DFT results

SnEu (Cmcm, No. 63) was studied in r2SCAN, where its rms displacement along one axis at 298 K (Eu) equals 0.108 Å and its rms displacement along one axis at 298 K (Sn) equals 0.105 Å.